crystal	symmetry	method	remark	average ε∞	directionally averaged long-wavelength refractive index
CdZn₂PbSSe₃	Pmm2	GGA-PBEsol	-	7.859	2.803
Pb₂SrTe₃	P3̄m1	GGA-PBEsol	doubtful	13.89	3.727